DFT results

| formula | symmetry | case | functional | result |
|---|---|---|---|---|
| monoclinic ordered GeSe$_{0.25}$S$_{0.75}$ | Cm | - | DFT (PBE) | calculated density 4.486 g/cm^3; nearest-neighbor distance averaged over all atoms 2.555 Å |
| trigonal ClPZn$_2$ | P3m1 | -2.4% equibiaxial strain in (0001) | PBE+D3(BJ) | elastic strain energy 11.55 meV atom⁻¹; average in-plane stress (σ$_{xx}$ + σ$_{yy}$)/2 (tensile > 0) -3.607 GPa |